Calculated properties

the gas-phase reaction GeMe3(tBu) → GeHMe3 + Me2C=CH2 was studied in ωB97M(2)//PBE0-D3(BJ) (remark: not checked against measurements), where its ΔH_298K for the reaction equals 98.9 kJ/mol.
the gas-phase reaction GeI4 + HF → GeFI3 + HI was studied in r2SCAN-D4//PBE0-D3(BJ), where its ΔH_298K for the reaction equals 15.7 kJ/mol.